formula, symmetry, system, method, work function φ [eV]
PtAu, No. 65, "(100) slab, 5.6 Å film", HSEsol, 5.2